At the PBEsol level, Cl4Li2Mn [Fmmm] (+3% isotropic strain within the (001) plane) shows a net magnetic moment of 0.00 μB per atom. At the AM05 level, Co2CuNi [R3m] (+2.4% isotropic strain within the (10-10) plane) shows a net magnetic moment of 0.92 μB per atom. At the PBE level, manganese diboride (MnB2) [P6/mmm] ([11-20]–[0001] shear strain: +6.75%) (remark: not the ground state) shows a net magnetic moment of 0.60 μB per atom. In the lab, unstrained MnB2 (AlB2 type, P6/mmm) shows a saturation moment per atom of 0.0633 μB. According to mBJ, 1T-Li2MnO2 has a net magnetic moment of 1.00 μB per atom. At the PBE+D3 level, AsCeS [P4/nmm] shows a net magnetic moment of 0.21 μB per atom. According to HSE06, MnS2Zn [Cm] (+1% biaxial strain in (001), no Poisson relaxation) has a net magnetic moment of 0.00 μB per atom. According to r2SCAN, Gd3LaO6 [Pm] has a net magnetic moment of 2.10 μB per atom. According to PBE, La2MnFeO6 [P4/mmm] has a net magnetic moment of 0.65 μB per atom. According to PBE+U, Fe5BiO8 [R-3m] has a net magnetic moment of 0.21 μB per atom. According to PBEsol, CrTi3MoN5 [I4mm] (on the lattice of CrTi3ZrN5) has a net magnetic moment of 0.22 μB per atom. According to PBEsol, EuBi3 [P4/mmm] has a net magnetic moment of 0.00 μB per atom. According to LDA, VSn2NbS8 [P2/m] has a net magnetic moment of 0.12 μB per atom. According to PBE, CuNiPt [F-43m] has a net magnetic moment of 0.31 μB per atom. According to PBEsol, rutile VO2 [P42/mnm] (+1.6% biaxial strain in the (001) plane) has a net magnetic moment of 0.32 μB per atom. According to PBEsol, manganese arsenide (MnAs) [Pnma] has a net magnetic moment of 0.80 μB per atom. As measured, MnAs (NiAs type, P63/mmc) has a saturation moment per atom of 1.7 μB (extrapolated to 0 K, magnetization). According to PBE, a nanosheet of CrGeTe3 (biaxially strained in plane by +3.6%) has a net magnetic moment of 0.60 μB per atom. According to PBEsol, CdMnSSe [Cm] ([010]–[001] shear strain: +1.2%) has a net magnetic moment of 0.00 μB per atom. According to PBE, FeNbO6Sn2 [P4/mmm] (at 6 gigapascals) has a net magnetic moment of 0.24 μB per atom. According to PBE, ordered MnSe0.75Te0.25 [Pmm2] (uniaxial strain ε = -2.4% along [100]) has a net magnetic moment of 0.00 μB per atom. According to PBE, B4FeY [Pbam] has a net magnetic moment of 0.00 μB per atom. According to PBE+D3(BJ), MoS4V [P-6m2] has a net magnetic moment of 0.13 μB per atom. According to PBE+U, Cd2GdPt9 [P4/mbm] has a net magnetic moment of 0.58 μB per atom. At the PBE level, Fe2O3 [R-3c] (+1% uniaxial strain along [11-20]) shows a net magnetic moment of 0.40 μB per atom. Experimentally, unstrained Fe2O3 (α (hematite), R-3c) has a saturation moment per atom of 0.002 μB (in a saturating field, along perpendicular to [111], weak ferromagnetic moment of canted antiferromagnet). According to PBE, CrPO2S2 [Cmmm] has a net magnetic moment of 0.51 μB per atom.